First-principles data

r²SCAN+rVV10 run on amorphous HfO2 with 6.7 OH per nm², Hf(NO3)4 adsorbed on a full inhibitor layer of acetylacetone (enol) (bound by Hacac + OH* → C5H7O2* + H2O; 3.3 per nm²), less one molecule per cell,, 1.19 nm² cell (remark: one patch of a glass that a learned potential made) finished: shortest distance from the molecule's O to the surface's H = 2.17 Å, vertical distance of the precursor's Hf above the undisturbed layer's highest heavy atom = 1.5 Å, q_Bader of the adsorbed molecule = -0.05 e